Calculated properties

With r2SCAN, we obtain for an O atom (bonded to 1 In and 2 Ga; 2.87 Å from the defect) at an O vacancy with one H 2.1 Å away (charge -1; as H on metal; the missing O was bonded to 2 Ga and 1 Zn; the metals nearest to the vacant site are Ga at 1.6 Å, Zn at 1.9 Å, Ga at 1.9 Å, Ga at 2.7 Å and Zn at 3.4 Å) in In-Ga-Zn oxide (amorphous, 2:1:1 metal atomic ratio) (remark: not checked against measurements; a learned potential made the glass; it may ionize in a larger cell; metals trap two of the electrons, and in HSE06 such forms are almost never as stable as charge +1; without the cell's charged background, about 0.2 eV higher per unit of positive charge; with the core hole its sign may differ) an initial-state O 1s core-level shift (CLS) from the mean O binding energy in the defect-free film of 0.16 eV and an initial-state chemical shift of the O 1s XPS binding energy from the same atom's defect-free value of 0.32 eV.
With HSE06, we obtain for Sn on Ga's site next to interstitial H in zinc-blende GaAs (F-43m) (charge +1, spin 1/2, about C3v symmetry, nucleus: Sn with 4 As at 2.60 to 2.95 Å, part of the defect and with the most spin) (remark: this charge is never the stable one; the isotropic part lacks core polarization) a principal ¹¹⁹Sn hyperfine coupling constant of smallest magnitude of -3778 MHz, a ¹¹⁹Sn HFC tensor principal value (second largest in magnitude) of -3778 MHz and a largest-magnitude ¹¹⁹Sn A-tensor principal component of -4648 MHz.
With rev-vdW-DF2, we obtain for Al(CH3CH(CH2)CH3)3 adsorbed on Al-terminated θ-CuAl2(001) precovered with 1.1 iPr-amd per nm² (1.83 nm² cell, iPr-amd: N,N'-diisopropylacetamidinate) (remark: this method missed its lab check on clean surfaces; an adsorbed state may be short-lived; it binds differently on the clean surface) a ΔE_ads relative to the clean surface (positive = weaker adsorption) of 0.48 eV.
With r2SCAN, we obtain for an O atom (neighbours Ga at 1.88 Å (which has 5 O), Ga at 1.89 Å (5 O), Ga at 1.98 Å (4 O); 2.93 Å from the defect) at an O vacancy (charge 0; the missing O was bonded to 3 Ga; nearest metals Ga at 1.4 Å, Ga at 1.7 Å, Ga at 2.8 Å, Ga at 3.1 Å and Ga at 3.3 Å) in amorphous ternary oxide containing indium and gallium in a mole ratio of 1 to 5 (remark: not checked against measurements; a learned potential made the glass; includes a lasting rearrangement of the glass; with the core hole its sign may differ) an initial-state O 1s core-level shift (CLS) from the mean O binding energy in the defect-free film of -0.89 eV and an initial-state chemical shift of the O 1s XPS binding energy from the same atom's defect-free value of -0.47 eV.
With B2GP-PLYP-D3(BJ)//ωB97X-D3(BJ), we obtain for the gas-phase dissociative ionization e⁻ + Pt(MeCp)Me2(NH2) → Pt(MeCp)Me2⁺ + NH2 + 2 e⁻ (remark: not checked against measurements) a thermochemical threshold at 0 K of 8.73 eV.
Calculations on a surface In atom (bonded to 4 O, and to O of the adsorbate; 0.7 Å below the adsorbate-free surface's top heavy atom) beside the adsorbed product of the step O-In(acac)2* + H2O → O-In(OH)(acac)* + Hacac (earlier: In(acac)3 binds at O-H and loses acac as Hacac) on a-InGaZnO4 (6.9 OH/nm²) (adsorption density 0.86 nm⁻²) with PBEsol ΔSCF on r²SCAN+rVV10 geometries (remark: its lab check passed, but had no case like this; one small patch, and a learned potential made the glass; the surface is metastable, as it has a lower form; the product may have lower forms) yield an In 3d5/2 CLS relative to the substrate component of 0.12 eV.
Calculations on a Si–Y defect pair (Si_{Hf}–Y_{Hf}) in monoclinic hafnium oxide (#14) (charge 0, spin 1/2, about C1 symmetry, nucleus: O with 1 Si at 1.74 Å, 1 Hf at 2.24 Å and 1 Y at 2.77 Å, 2.13 Å from the atom with the most spin) with r²SCAN on HSE06 geometries (remark: a lower, rearranged state exists; in a test radical the isotropic part was over 25% off the all-electron value) yield an a_iso(¹⁷O) of -87.5 MHz and a ¹⁷O anisotropic HFCC A_aniso (A∥ = A_iso + 2A_aniso) of -72.7 MHz.
With transition-state theory on HSE06-D3(BJ)//r²SCAN+rVV10 with a ωB97M-V cluster correction, we obtain for the reaction N-H* + SiBr4 → N-SiBr3* + HBr (first ligand exchange) on β-Si3N4(0001) surface with 6.0 NH2/nm² and 6.0 NH/nm² (periodic cell with a 1.50 nm² cross section) (remark: r2SCAN+rVV10 missed its lab check on barriers) a log10 of the reaction rate per free site (s⁻¹) from the gas phase at 1 Torr and 100 °C of 2.3, a log10 of the reaction rate per free site (s⁻¹) from the gas phase at 1 Torr and 200 °C of 1.8, a log10 of the reaction rate per free site (s⁻¹) from the gas phase at 1 Torr and 300 °C of 1.5, a log10 of the reaction rate per free site (s⁻¹) from the gas phase at 1 Torr and 400 °C of 1.4, a log10(kf/s⁻¹) at 100 °C starting from the adsorbed pre-reaction complex of 7.5 and a log10(kf/s⁻¹) at 200 °C starting from the adsorbed pre-reaction complex of 8.4.
With rev-vdW-DF2, we obtain for Al(acac)(CH3)2 on the Al/Ru-terminated RuAl(110) surface (acac: acetylacetonate) (remark: this method missed its lab check) an adsorbate binding energy (negative = attractive) of -2.41 eV and a reaction energy to form it from solid aluminum and gaseous CH4, H2O and H2 of 2.26 eV.
With LDA, we obtain for polar orthorhombic (Pca21) Hf0.5Zr0.5O2 with Al on 6.25% of the cation sites and W on 3.12% of the cation sites (stress-free, one quasi-random Zr15Hf14Al2WO64 cell, uniform polarization reversal with oxygen crossing the cation planes, through Pbcm) (remark: not checked against measurements) an energy barrier for polarization reversal of 144.9 meV per formula unit, an E_reversed − E_initial (dopants fixed in place) of 11.0 meV per formula unit and a Psp (half the switching charge along c) of 72.9 μC/cm².
Calculations on *CH3NH2 → *CH2NH2 + *H on Ni2Al3(10-11) (Al-terminated) with RPBE//rev-vdW-DF2 yield an intrinsic activation energy of the surface step, from the adsorbed reactant of 1.51 eV and a transition-state level on the energy profile, with the gas-phase reactant as zero of 0.71 eV.
Calculations on the gas-phase reaction of Al(CH3CH(CH3)O)(CH3)2 with CH3OH to form Al(CH3CH(CH3)O)(CH3O)(CH3) and CH4 with CCSD(T)//ωB97X-D3(BJ) (remark: the same calculation in ωB97M-V missed its lab check on activation energies) yield a ΔH‡ (298 K, singlet path, vs. separated reactants) of -12.3 kJ mol⁻¹.
Calculations on gaseous SnOF2 (name: difluorooxotin) with binary-encounter-Bethe (BEB) theory on G0W0 levels//ωB97X-D3(BJ) (remark: not checked against measurements) yield an electron kinetic energy at the ionisation cross-section peak (E_peak) of 96 eV.
With HSE06, we obtain for a Li–S defect pair (Li_{Ga}–S_{N}) in wurtzite gallium nitride (#186) (lowest formation energy configuration for each q) (remark: not checked against measurements) a minimum eigenvalue of the elastic dipole tensor P(q = +1), electron chemical potential at the VBM (positive for a defect that expands the host) of 10.1 eV, a P2 (principal elastic dipole components ordered P1 ≤ P2 ≤ P3, positive = expansive), q = +1, EF = E_VBM of 17.9 eV and a most positive principal value of the elastic dipole tensor for charge state +1, Fermi level pinned at the VBM (positive for an expansive defect) of 19.5 eV.
With optB88-vdW//rev-vdW-DF2, we obtain for the reaction 13/5 Ti5Si3(s) + SiH2Cl2(g) → 11/5 Ti5Si4(s) + TiCl2(s) + TiH2(s) (remark: not checked against measurements) a ZPE-uncorrected reaction energy (electronic energies only) of -3.49 eV, a Gibbs reaction energy at 200 °C, all gases at 1 bar each of -2.29 eV, a Gibbs reaction energy at 300 °C, all gases at 1 bar each of -2.06 eV and a Gibbs reaction energy at 400 °C, all gases at 1 bar each of -1.82 eV.
Calculations on AlMe2(OiPr) adsorbed on bare θ-TaN(0001), ending in Ta (1.12 intact molecules per nm²) with rev-vdW-DF2 (remark: the surface is metastable, as it has a lower form; at best metastable, as a reacted form is lower in r2SCAN+rVV10) yield a length of the shortest adsorbate-to-surface O-Ta bond of 2.07 angstrom.